We ran HSE06 on Nb_Zr–Ga_Zr in monoclinic ZrO2 (space group P2_1/c, #14) (charge +1, spin 1/2, about C1 symmetry, nucleus: Nb with 7 O at 1.93 to 2.31 Å, part of the defect, 4.1 Å from the atom with the most spin) (remark: transition-metal guests' couplings missed their lab check; a lower, rearranged state exists) and found that its smallest-magnitude principal value of the ⁹³Nb hyperfine tensor is 0.38 MHz, its ⁹³Nb HFC principal value (middle in magnitude) is 0.56 MHz, its largest-magnitude ⁹³Nb A-tensor eigenvalue is 1.51 MHz and its core-polarization contribution to the ⁹³Nb isotropic hyperfine coupling constant is 0.03 MHz.